First-principles data

At the DFT-PBEsol level, AgBa4GaO6 (space group No. 63) (at 20 GPa) shows a volume of 14.6 Å³ per atom.
At the MACE-MPA-0 (machine-learned potential) level, Ta2Ag3 (space group I4/mmm) shows a lowest optical phonon at the zone centre (negative if imaginary) of 51.81 cm⁻¹.
According to PET-OMat-S (machine-learned potential), ILa2O4Yb (space group No. 123) (+2% biaxial strain in the (001) plane) has a volume of 20.3 Å³ per atom.
According to DFT-PBEsol, Co2InSr2 (space group No. 71) (spins ferromagnetic) has a density of states within about 0.4 eV of the Fermi level of 1.037 states/eV per atom, a spin polarisation near the Fermi level of -36.39 % and a largest spin moment on one atom of 0.948 μB.
According to DFT-PBEsol, Cu2NiPd9 (space group No. 123) has a calculated band gap of 0.00 eV.
At the DFT-PBEsol level, Ba3CoC4 (space group C2/m) shows a lowest optical phonon at the zone centre (negative if imaginary) of 61.88 cm⁻¹.
At the vdW-DF3-opt1 level, AlO3Sn (space group No. 162) shows a calculated band gap of 2.01 eV.
At the DFT-r2SCAN level, Cu2HgSnTe4 (space group No. 121) shows a lattice constant a of 6.260 Å, a lattice constant c of 12.37 Å, a density of 6.557 g/cm³, a mean distance to the nearest neighbour of 2.644 Å, a shortest distance from Sn to its first shell of neighbours of 2.810 Å and a longest distance from Sn to its first shell of neighbours of 2.810 Å. As measured, it has a = 6.162 Å (tetragonal) and a density of 6.66 g/cm³ (tetragonal, directly measured density).